DFT (r2SCAN) predicts that MoSn15Ge16Si32 (P-4) has an energy of formation of 0.13 eV/atom.

DFT (r2SCAN) predicts that Tl2S (dithallium sulfide) (No. 157) has a density of 7.96 g/cm³, an energy above competing phases of -101 meV/atom and a cohesive energy of 2.81 eV/atom. When Tl2S (R-3) is measured, the cohesive energy is 2.52 eV per atom (heats of formation). When Tl2S (hexagonal, R-3) is measured, the density is 8 g/cm³.

r²SCAN+rVV10 gives the (001) surface of Ni2V4MoO15 (C2/m) a semilocal ionisation energy of 8.80 eV and a semilocal electron affinity of 6.97 eV.

r²SCAN+U gives a neutral O vacancy in Sr2FeTiO6 (P4/mmm) a change of the net moment by a vacancy of 2 μB.

hybrid DFT (HSE06) gives Y3Si6N11 (No. 100) a calculated least direct gap of 4.34 eV and a calculated band gap with spin-orbit coupling of 4.31 eV.

DFT (r2SCAN) gives Ba2ZnO2Te (No. 127) a density of 5.98 g/cm³, an energy above competing phases of 45 meV/atom and a cohesive energy of 4.41 eV/atom.

DFT (r2SCAN) predicts that ScGaO3 (No. 161) has an energy of formation of -2.92 eV/atom.

r²SCAN+rVV10 predicts that Sc2GeTe4 (No. 12) has an energy of formation of -1.00 eV/atom.

DFT (r2SCAN) predicts that the ordered CsRbBa0.5Sr0.5ThO4 (001) surface (No. 3) (remark: about 1.5 eV more on a face of like energy) has a semilocal electron affinity of -1.80 eV and a semilocal ionisation energy of 1.74 eV.

DFT (r2SCAN) gives Li2CdTiO4 (No. 121) (face: (0 0 1)) a share of the equilibrium shape on {001} of 19 %.

DFT (r2SCAN) predicts that Lu2PtGa (Fm-3m) has a density of 12.50 g/cm³, an energy above competing phases of 72 meV/atom, a cohesive energy of 5.26 eV/atom and a states at Fermi level of 0.48 per eV per atom.

r²SCAN+rVV10 gives α-silver(II) sulphate (No. 15) an energy of formation of -1.05 eV/atom.

RPBE predicts that the TiNi5Pt5ZnAl8 (1110) surface (No. 119) has an adsorption energy of C by RPBE of 2.48 eV.

r²SCAN+rVV10 gives ordered CaTe0.5Se0.5 (No. 166) an energy of formation of -2.11 eV/atom.

r²SCAN+rVV10 predicts that the SrMg2As2 (01-11) surface (No. 164) has an ionization energy of 3.96 eV.

DFT (r2SCAN) gives TaRhGe (No. 216) a calculated band gap of 1.31 eV.

DFT (r2SCAN) gives the Pt3InSn5 (310) surface (No. 15) a surface energy of 0.62 J/m2.

DFT (r2SCAN) predicts that Be8Ge8BiP15 (No. 1) has a bulk modulus of 87 GPa.

DFT (r2SCAN) predicts that a N atom occupying an O lattice site in La3WO6Cl3 (No. 176) has a room-temperature width of the acceptor's emission band of 0.70 eV and a defect's Huang-Rhys factor of 24.4.

DFT (r2SCAN) predicts that Rh5Cd2SiB2 (No. 127) has a volume of 12.9 Å³/atom.

DFT (r2SCAN) gives ZrNbC2 (No. 227) an energy of formation of -0.84 eV/atom.

the study of adsorption in HSE06+D4 (starting from r²SCAN+rVV10's structures) predicts that the (210) surface of ZnTe (zinc telluride) (No. 216) (slab: large) has an adsorption energy of CO by HSE06+D4 of -0.43 eV.

DFT (r2SCAN) predicts that BeAl4B2O10 (Pc) has an energy of formation of -3.00 eV/atom.

DFT (r2SCAN) predicts that LiPrCo26Ni14Al4B12 (No. 160) (remark: 4f moments left out) has a net moment of 0.68 μB/atom.